First-principles data

Formula, Case, Method, Remark, Result
"O interstitial (O_i) near the interface, o-Hf₀.₅Zr₀.₅O₂(100) on a-SiO₂", "0.4 Å into the orthorhombic Hf0.5Zr0.5O2 from interface 2, bonded to 1 Hf + 1 Si + 1 Zr at charge +2, bonded to 1 Hf + 1 Si + 1 Zr at charge -2", HISS, one site in one model; the defect moves or rebonds away from this site; the same calculation in HSE06 missed its lab check, ε(+1/0) − E_VBM (orthorhombic Hf₀.₅Zr₀.₅O₂) 2.03 eV; ε(0/-2) − E_VBM (orthorhombic Hf₀.₅Zr₀.₅O₂) 3.02 eV
complex of one oxygen vacancy and 2 fluorine atoms near the interface of orthorhombic-phase Hf₀.₅Zr₀.₅O₂(100) on amorphous Al₂O₃, 0.7 Å into the amorphous Al2O3 from interface 1, HISS, one site in one model; involves a charge at which the stack's own anions bond to each other; the same calculation in HSE06 missed its lab check, ε(+2/0) − E_VBM (orthorhombic Hf₀.₅Zr₀.₅O₂) 2.00 eV